First-principles data

A surface Mo atom (bonded to 10 Mo, and to O of the adsorbate; 1.2 Å below the adsorbate-free surface's top heavy atom) beside reacted Si(OEt)4 (split into C6H15O3Si (on Mo and O) and C2H5O (on Mo)) on Mo(110), with half a layer of O in threefold hollows (2×1) (coverage 0.89 per nm²) was studied in RPBE ΔSCF on r2SCAN+rVV10 geometries (remark: its lab check passed, but had no case like this; other products may be lower), where its Mo 3d5/2 XPS peak position on a Fermi-referenced binding-energy scale calibrated with one measured line equals 227.79 eV and its ΔBE(Mo 3d5/2) vs. the substrate peak equals -0.10 eV.